{"compound": "Sb diffusion along the coincidence interface of Rh(111) with Ti-terminated TiN(111)", "system": "matched at 16:13 surface cells, rotated by 13.9°, TiN strained by -0.4% and -0.4%", "method": "RPBE", "remark": "the same calculation in r2SCAN missed its lab check; an idealized interface", "E_m of the Sb–vacancy complex on Rh sites, ∥ [1̄01] [eV]": 1.78, "E_m of the Sb–vacancy complex on Rh sites, ∥ [12̄1] [eV]": 1.78}
{"compound": "Sb diffusion in bulk fcc Rh", "method": "RPBE", "remark": "the same calculation in r2SCAN missed its lab check", "E_m of the substitutional Sb–Rh vacancy pair [eV]": 1.81}